Calculated properties

Calculations on a (01-11)-oriented Ce2N2Se surface (P-3m1, no. 164) (top layer N, then Ce) with DFT-r2SCAN yield an isotropic surface stress f (tensile positive) of 1.2 N/m.
With DFT-r2SCAN, we obtain for a (10-11)-oriented Y3MgZn4 surface (R-3m, no. 166) (top layer a half-occupied layer of Mg, then Zn) an isotropic surface stress f (tensile positive) of 0.8 N/m.
With DFT-r2SCAN, we obtain for the (001) surface of Y2CuZn2 (C2/m) (ending in Zn over Cu) an isotropic surface stress f (tensile positive) of 0.8 N/m.
With DFT-r2SCAN, we obtain for a (0 1 0)-oriented NpPt surface (Cmcm, no. 63) (top layer Np, then Pt) an isotropic surface stress f (tensile positive) of 1.7 N/m.
With DFT-r2SCAN, we obtain for a (0 1 1)-oriented ScZr2N2 surface (Immm, no. 71) (top layer Zr, then N) an isotropic surface stress f (tensile positive) of 2.3 N/m.
With DFT-r2SCAN, we obtain for a (1 1 0)-oriented zinc-blende cadmium(II) oxide surface (top layer CdO, then CdO) an isotropic surface stress f (tensile positive) of -0.7 N/m.
With DFT-r2SCAN, we obtain for a (10-10)-oriented LaRh3B2 surface (P6/mmm, no. 191) (top layer a half-occupied layer of LaRh, then B) an isotropic surface stress f (tensile positive) of 2.0 N/m.
With DFT-r2SCAN, we obtain for a (1 0 0)-oriented BaAl2Si2 surface (Pnma, no. 62) (top layer a half-occupied layer of Ba, then Si) an isotropic surface stress f (tensile positive) of 0.6 N/m.
Calculations on a (1 1 0)-oriented PrFeGe3 surface (I4mm, no. 107) (top layer a half-occupied layer of Ge, then PrFeGe) with DFT-r2SCAN yield an isotropic surface stress f (tensile positive) of 0.4 N/m.
With DFT-r2SCAN, we obtain for a (10-11)-oriented Y10Ga3Sb3 surface (P-62m, no. 189) (top layer a half-occupied layer of YGa, then YSb) an isotropic surface stress f (tensile positive) of 0.4 N/m.
Calculations on a (1 0 0)-oriented SrNiGe3 surface (I4mm, no. 107) (top layer SrNiGe3, then SrNiGe3) with DFT-r2SCAN yield an isotropic surface stress f (tensile positive) of 1.7 N/m.
With DFT-r2SCAN, we obtain for a (1 0 -1)-oriented AgRhF6 surface (P-1, no. 2) (top layer F, then 2 F) an isotropic surface stress f (tensile positive) of 0.5 N/m.
Calculations on a (1 0 1)-oriented YPtGe surface (Pnma, no. 62) (top layer Y2PtGe, then Pt) with DFT-r2SCAN yield an isotropic surface stress f (tensile positive) of 0.8 N/m.
With DFT-r2SCAN, we obtain for a (1 1 1)-oriented VFe surface (Pm-3m, no. 221) (top layer a half-occupied layer of V, then Fe) an isotropic surface stress f (tensile positive) of 0.7 N/m.
With DFT-r2SCAN, we obtain for a (1 0 -1)-oriented MgVN2 surface (P2/c, no. 13) (top layer MgVN2, then MgVN2) an isotropic surface stress f (tensile positive) of 4.3 N/m.
Calculations on the (0001) surface of ZrTiN2 (R-3m) (ending in half a plane of Ti over N) with DFT-r2SCAN yield an isotropic surface stress f (tensile positive) of -2.2 N/m.